DFT results

crystal, space group, case, functional, remark, result
isolated Mn⁰–Cs⁰ atom pair, -, "lowest electronic state found, unrestricted calculation", scalar-relativistic r2SCAN, -, 2M_S at R = 0.7 Å 0.00; 2M_S at R = 0.8 Å 0.00; 2M_S at R = 0.9 Å 0.00; 2M_S at R = 1 Å 0.00; 2M_S at R = 1.1 Å 0.00; 2M_S at R = 1.2 Å 2
gas-phase reaction Hf(CH3)2Cp2 + Si(OH)(OSiH3)3 → Hf(CH3)Cp2(OH) + Si(CH3)(OSiH3)3, -, second reactant: a molecular model of a lone silanol; surface modeled: silica, r2SCAN-D4//ωB97X-D3(BJ), not checked against measurements, ΔH‡(298 K) relative to separated reactants on the singlet surface 54.8 kJ mol⁻¹
orthorhombic Cu-Al compound Cu₃Al, "Pmmn, no. 59", "anti-site disordering, long-range order parameter S = 0.00, with 1 fully ordered and 0 fully disordered, static lattice, directionally averaged", LDA + Kubo-Greenwood on PBEsol geometries, "not checked against measurements; over 15% unsure, as the sampled cells differ", residual electrical resistivity 23.2 μΩ-cm
an adlayer of CHC on Al/Ir-terminated IrAl(110), -, 1.02 nm² cell, optB88-vdW//rev-vdW-DF2, not checked against measurements, "average formation energy per adsorbate at a coverage of 1.0 nm⁻², relative to gas-phase CH₄ and H₂ 2.96 eV; average formation energy per adsorbate at a coverage of 2.0 nm⁻², relative to gas-phase CH₄ and H₂ 3.02 eV; average formation energy per adsorbate at a coverage of 2.9 nm⁻², relative to gas-phase CH₄ and H₂ 3.07 eV; average formation energy per adsorbate at a coverage of 3.9 nm⁻², relative to gas-phase CH₄ and H₂ 3.18 eV; average formation energy per adsorbate at a coverage of 4.9 nm⁻², relative to gas-phase CH₄ and H₂ 3.22 eV; average formation energy per adsorbate at a coverage of 5.9 nm⁻², relative to gas-phase CH₄ and H₂ 3.25 eV"
an isolated pair of neutral C and Tl atoms, -, "lowest electronic state found, spin-unrestricted", scalar-relativistic r2SCAN, -, 2M_S at R = 1.8 Å 3; 2M_S at R = 2 Å 3
hexafluoroacetylacetone (enol) adsorbed on amorphous HfO2 with 6.7 OH per nm², -, "molecular adsorption, coverage 0.84 nm⁻²", rev-vdW-DF2//r2SCAN+rVV10, "not checked against measurements; one small patch, and a learned potential made the glass; at best metastable, as a reacted form is lower in r2SCAN+rVV10; a bond of the surface opens", "energy of adsorption, negative when adsorption is favorable -0.91 eV"
gas-phase reaction Mo(cyclo[CH2CHCHCHCHCHCH])(CO)2 + B(OH)(OSiH3)2 → MoH(cyclo[CH2CHCHCHCHCHCH])(OB(OSiH3)2)(CO)2, -, second reactant: a molecular model of boron's hydroxyl; surface modeled: silica, r2SCAN-D4//ωB97X-D3(BJ), not checked against measurements, ΔH‡(298 K) relative to separated reactants on the singlet surface -17.4 kJ mol⁻¹
"hole-induced peroxide defect (self-trapped holes, net charge +2) in amorphous In-Ga-Zn oxide of atomic ratio In:Ga:Zn = 4:1:1", -, "in a few-Å radius around an O site at the VB edge (original nearest neighbors Zn 1.98 Å, In 2.05 Å, In 2.13 Å), EF at the CB edge, perfect film as reference", HSE06, "a learned potential made the glass; not checked against measurements, and a related check on crystals missed; one site in one model", ΔEf (charge +2) 2.43 eV
a-InGaZnO₄ obtained at a quenching rate of 3 K ps⁻¹, -, "Ga atom (bonded to 4 O at 1.82 to 1.87 Å), melt-quench model no. 5, without defects", HSE06 on r2SCAN geometries, such values missed their lab check; a learned potential made the glass, gallium-71 quadrupolar coupling C_Q -10.5 MHz
CsCl-type NiAl(110) with 3.4 N/nm² at its interface with another CsCl-type NiAl(110), -, "stack given from the bottom upwards, close-packed rows aligned", RPBE, the same calculation in r2SCAN missed its lab check; an idealized interface, "interface-stack work of separation, weakest plane 2.30 J/m2"
hexagonal gallium arsenide, "P6₃mc, no. 186", Holt-type inversion domain boundary on (10-10), PBEsol on r2SCAN geometries, not checked against measurements, fault energy per unit area 392 mJ/m²
Al in place of one Mo atom 0.7 Å below the Mo(111) surface, -, -, BEEF-vdW on rescaled rev-vdW-DF2 geometries, the same calculation in rev-vdW-DF2 missed its lab check on pure metals, Al_Mo defect formation energy with chemical potentials from solid Al and solid Mo -0.73 eV; E_segr from a like site at 5.2 Å depth to this site (negative if exothermic) -0.60 eV
reaction CpH* → (Cp)* + H* on Si-terminated hexagonal MoSi2(10-11), -, -, rev-vdW-DF2, -, "transition-state C–H bond length for the bond being broken 1.67 Å; abs(ν_imag) at the TS, rigid slab 759 cm^-1; Q_ads^TS (Bader, net) -1.07 e; ΔZPE‡ (forward) -0.20 eV"
first intermediate in the aqueous cleavage of the Si-N bond of Si(NH2)3-NHSiH3 (a cluster model of silicon nitride) by OH⁻ with N(CH3)4⁺, -, "3 further explicit waters, etchant at 1 mol/L, its parts already together, associative path; at this point: adduct", B3LYP-D4/C-PCM, -, Si-N bond distance (bond to the leaving group) 1.765 Å; Si–O distance to the incoming group 1.827 Å; angle of the new bond relative to the bond to the leaving group 89 deg
gaseous C6H7 (SMILES [CH]1C=CC=CC1), -, -, ωB97M-V//ωB97X-D3(BJ), not checked against measurements, EA_adiab 0.47 eV
N₂ molecule at an interstitial site in amorphous InGaZnO with an In:Ga:Zn ratio of 2:3:1, -, "at a void-edge site hosting molecular N₂ at q = 0, neither N coordinated to a metal, EF = EC, N₂ gas reference", HSE06, a learned potential made the glass; not checked against measurements; without dispersion; one site in one model, ΔEf (charge 0) 1.50 eV
"one Sb atom on free-standing monolayer h-BN with a 21.8° tilt boundary of pentagons and heptagons, with N-N bonds", -, where it lands from below, r2SCAN+rVV10, this method missed its lab check, height above the mid-plane of the sheet -2.17 Å
sphalerite zinc selenide, -, Hᵢ center, DD-RSH-CAM, this method missed its lab check, (+1/-1) charge transition level above the VBM 2.01 eV; (+1/-1) charge transition level below the CBM 1.07 eV
tetragonal niobium trialuminide, "I4/mmm, no. 139", "D022 structure, in tension along [110], other stresses relaxed", RPBE, -, true tensile stress σ at ε = 15% 22.1 GPa; true tensile stress σ at ε = 17.5% 23.0 GPa; true tensile stress σ at ε = 20% 23.2 GPa; true tensile stress σ at ε = 22.5% 22.5 GPa
"CHOH* -> COH* + H* on IrSi(011) with Si termination, in the b < a < c setting", -, -, harmonic transition-state theory on optB88-vdW//rev-vdW-DF2, the same calculation in rev-vdW-DF2 missed its lab check on barriers, "log₁₀ of the forward rate constant kf (s⁻¹) at 200 °C 1.5; log₁₀ of the forward rate constant kf (s⁻¹) at 300 °C 3.6; log₁₀ of the forward rate constant kf (s⁻¹) at 400 °C 5.0; log₁₀(k_−1/s⁻¹), reverse step, per site with θ = 1 for each reacting adsorbate, T = 300 °C 4.8"
amorphous SiO₂ with a surface OH density of 4.1 nm⁻², -, "etch step (*O)2Si(OH)2 + H2O(g) → (*O)Si(OH)3 + *OH (H2O breaking the Si-O back bond, with a neighbouring group of the surface as the proton's relay; once the site has reacted with 1 H2O), initial coordination shell of the reacting Si: 4 O at 1.62, 1.63, 1.63 and 1.64 Å, scissile bond 1.64 Å, supercell area 1.45 nm²", r2SCAN+rVV10, "one patch of a glass that a learned potential made; one site of one small amorphous model; the surface is metastable, as it has a lower form; charges from the smooth valence density", "net Bader charge on the atoms originating from the gas, with the products adsorbed -0.10 e"
B2 HgLu, -, r2SCAN-relaxed structure, r2SCAN+SOC, -, "resistivity–mean free path product, constant-λ approximation 12.7 ×10⁻¹⁶ Ω m²"
isolated H⁰–Ti⁰ atom pair, -, "lowest-energy electronic solution found, interaction potential in units of the bare nucleus–nucleus Coulomb energy", scalar-relativistic r2SCAN, not checked against measurements; r2SCAN's free Ti atom has a configuration that isn't the lowest in CCSD(T), screening function Φ(R = 0.35 Å) 0.199; screening function Φ(R = 0.4 Å) 0.162; screening function Φ(R = 0.45 Å) 0.132; screening function Φ(R = 0.5 Å) 0.108; screening function Φ(R = 0.6 Å) 0.0736; screening function Φ(R = 0.7 Å) 0.0514
"substrate-free ZrO₂ film 6 cation layers thick, cut parallel to the (101) plane of the tetragonal P42/nmc crystal", -, "indexed to lattice parameters 3.6, 3.6 and 5.2 Å, clean slab, each 45 Å² surface cell containing 1 O vacancy and 2 Y on second-cation-layer Zr sites", LDA on r2SCAN+rVV10 geometries, not checked against measurements, "dopant solution energy (bixbyite Y₂O₃ consumed, monoclinic ZrO₂ formed) -0.583 eV per Y; ΔE_vac(doped) − ΔE_vac(undoped) with ΔE_vac taken as dopant-side face minus far face -0.95 eV"
reaction cod* + O* → cyclo[CCH2CH2CHCHCH2CH2CH]* + OH* on Ru(0001), -, "cod: 1,5-cyclooctadiene", r2SCAN+rVV10//rev-vdW-DF2, not checked against measurements, reaction energy with each species adsorbed separately 0.33 eV
Si-for-B substitution in a suspended h-BN monolayer, -, -, rev-vdW-DF2, -, stable charge state at midgap Fermi level 0.00 e
amorphous In-Ga-Zn oxide (In:Ga:Zn = 2:2:1), -, "O atom (bonded to 1 In and 2 Ga at 1.84 to 2.18 Å), defect-free, quenched sample 8", r2SCAN with semicore states, such values missed their lab check; a learned potential made the glass, ¹⁷O C_Q 5.34 MHz
one Ir atom on free-standing intact monolayer h-BN under 4% biaxial tension, -, at the saddle point for penetration through the sheet, r2SCAN+rVV10, -, distance from the sheet's mid-plane 0.05 Å; Bader charge of Ir -0.12 e; m_Hirshfeld(Ir) 0.65 μB; spin moment of the whole cell (N↑ − N↓) 1 μB; closest Ir–B distance 1.89 Å; closest Ir–N distance 1.92 Å
clean (111) surface of aluminum, -, "S atom (bonded to H and C, and to Al of the surface) of intact adsorbed EtSH, adsorbed at an areal density of 0.91/nm²", PBEsol ΔSCF on r2SCAN+rVV10 geometries, "its lab check passed, but had no case like this", "S 2p3/2 BE (vs. EF, one-point calibration to experiment) 163.84 eV"
wurtzite Al0.67Sc0.33N with Be on 4.17% of the cation sites and O on 4.17% of the anion sites, -, "stress-free, one quasi-random Al30Sc16Be2N46O2 cell, single domain", r²SCAN, not checked against measurements, "stress-form piezoelectric constant (e33) 2.50 C/m²; stress-form piezoelectric constant (e31) -0.64 C/m²; stress-form piezoelectric constant (e15) -0.21 C/m²; effective thin-film piezoelectric coefficient e31,f -2.14 C/m²"
interstitial B atom at the 3C-SiC(111)/tetragonal WSi₂(110) coincidence interface with Si termination on the SiC side, -, "A = 0.71 nm² per solute, coincidence lattice of 4:9 surface meshes, azimuthal rotation 0.2°, SiC strained by -1.7% and -2.5%", r²SCAN, "not checked against measurements; an idealized interface, with no sites tried inside the SiC; includes a transfer of charge that parted faces wouldn't have", interstitial-solute segregation energy to the SiC fracture surface from bulk WSi₂ (negative for favorable segregation) -3.86 eV
solution-phase equilibrium C₃H₃N₂⁻ + [Cu(H₂O)₆]²⁺ ⇌ [Cu(C₃H₄N₂)(OH)(H₂O)₃]⁺ + 2 H₂O (solvent: water), -, "ligand, in any protonation state: imidazole", ωB97M-V/C-PCM//B3LYP-D4 with no outer waters, the same calculation in ωB97M-V/SMD missed its lab check, log K for binding at 25 °C 21.1